First-principles data

## LaTh4As5 (C2/m)
r2SCAN results
ΔEf: -1.66 eV atom⁻¹